Calculated properties

formula	space group	system	functional	remark	result
Ge₃Sc	No. 63	-	WC	-	N(E) within ~0.2 eV of E_F 0.347 states/eV per atom
PdTa₄V	No. 38	+1% [100] uniaxial strain	r2SCAN meta-GGA	-	N(E) within ~0.2 eV of E_F 0.857 states/eV per atom; E(ε) − E(0) 0.792 meV atom⁻¹; stress along the uniaxial loading direction (positive for tension) 1.531 GPa
As₂CaLaPd₂	No. 164	-	PBEsol+SOC	-	N(E) within ~0.2 eV of E_F 0.332 states/eV per atom
Fe₂Mg₃Y₄	No. 10	-	r²SCAN+SOC	-	N(E) within ~0.2 eV of E_F 0.795 states/eV per atom; largest atomic spin magnetic moment 2.314 Bohr magnetons; largest orbital moment magnitude on any atom 0.040 Bohr magnetons
Al₃Fe₂Pt	No. 123	-1% [100] uniaxial strain	DFT (PBEsol)	-	N(E) within ~0.2 eV of E_F 0.720 states/eV per atom; electron spin polarization in an energy window around E_F -41.42 %; largest atomic spin magnetic moment 0.280 Bohr magnetons; E(ε) − E(0) 0.381 meV atom⁻¹; stress along the uniaxial loading direction (positive for tension) -1.084 GPa
Co₃Ni₂PdPt₂	No. 47	-1.2% [001] uniaxial strain	DFT-LDA	-	N(E) within ~0.2 eV of E_F 1.251 states/eV per atom; electron spin polarization in an energy window around E_F -69.03 %; largest atomic spin magnetic moment 1.898 Bohr magnetons
Y2Ni2Zn	Immm	+2.25% shear strain between [100] and [010]	vdW-DF2	-	N(E) within ~0.2 eV of E_F 0.709 states/eV per atom
Cs₂H₅NaNbO	No. 107	-	DFT (PBEsol)	doubtful: the average over energy may be far from the value at the Fermi level itself, and can even change the other way	N(E) within ~0.2 eV of E_F 0.487 states/eV per atom